When ordered Sn₀.₅Ge₀.₅ in P6₃mc is calculated with GFN1-xTB (tight binding) (remark: without LO-TO splitting), the top optical phonon is 235 cm⁻¹.